Computed values

Calculations on orthorhombic Sr4HfTi3O12 (Cmmm) with r²SCAN+rVV10 yield a volumetric mass density of 5.81 g cm⁻³, an energy relative to competing phases of 23 meV/atom and a cohesive energy per atom of 6.72 eV/atom.

Calculations on chalcopyrite silver indium ditelluride with DFT (r2SCAN) yield a volumetric mass density of 5.82 g cm⁻³, an energy relative to competing phases of -37 meV/atom and a cohesive energy per atom of 2.83 eV/atom. Experiment gives it a density of 6.05 g/cm³ (chalcopyrite, 298 K) and a cohesive energy of 2.68 eV per atom (mass spectrometry).